Computed values

VSnPtS6 (Cm) | r2SCAN+D3(BJ) | average DOS within approximately ±0.4 eV of the Fermi level 0.291 states/eV per atom | spin polarisation in the vicinity of the Fermi level 65.98 % | largest atomic spin magnetic moment 1.258 μB
Fe5PtPd4 (P4/mmm), Li substituting for Pd (site 1 of 2), 12.5% Li | DFT (PBEsol) | average DOS within approximately ±0.4 eV of the Fermi level 0.762 states/eV per atom | spin polarisation in the vicinity of the Fermi level -53.85 % | net μ_spin per cell 31.57 μB | largest atomic spin magnetic moment 2.931 μB
Ti2WSi2 (P4/mbm), neutral V_Si, 30-atom supercell | DFT (PBEsol) | average DOS within approximately ±0.4 eV of the Fermi level 0.492 states/eV per atom
Sc8C3O (R-3m), In substituting for Sc (next to 3 C), 1 in 16 | DFT (PBEsol) | average DOS within approximately ±0.4 eV of the Fermi level 0.712 states/eV per atom
Co3GaN (R-3m) | r2SCAN+rVV10 | average DOS within approximately ±0.4 eV of the Fermi level 0.409 states/eV per atom | spin polarisation in the vicinity of the Fermi level -45.64 % | largest atomic spin magnetic moment 1.079 μB
Pd9AgSn2 (P4/mmm), neutral V_Sn, 24-atom supercell | DFT-LDA | average DOS within approximately ±0.4 eV of the Fermi level 0.917 states/eV per atom
ZrCuGa (Imm2) | r2SCAN meta-GGA | average DOS within approximately ±0.4 eV of the Fermi level 0.594 states/eV per atom
Ti2Pt3S5Se5 (P3m1), neutral S vacancy (site 3 of 5), 45-atom cell | rVV10 | average DOS within approximately ±0.4 eV of the Fermi level 0.412 states/eV per atom
SrAuAg (Pnma), Ca substituting for Sr, 1 in 8 | AM05 | average DOS within approximately ±0.4 eV of the Fermi level 0.350 states/eV per atom
Cr2Pd9Sb (P4/mmm) | r2SCAN meta-GGA | average DOS within approximately ±0.4 eV of the Fermi level 0.916 states/eV per atom | spin polarisation in the vicinity of the Fermi level 43.06 % | largest atomic spin magnetic moment 3.461 μB
W2Ir9Pt (P4/mmm), neutral Ir_Pt, 48-atom supercell | GAM | average DOS within approximately ±0.4 eV of the Fermi level 0.735 states/eV per atom
modified-fluorite ruthenia, Gd_Ru, 1 out of 8 | DFT (PBEsol) | average DOS within approximately ±0.4 eV of the Fermi level 0.597 states/eV per atom | spin polarisation in the vicinity of the Fermi level 2.29 % | net μ_spin per cell 6.72 μB | largest atomic spin magnetic moment 6.710 μB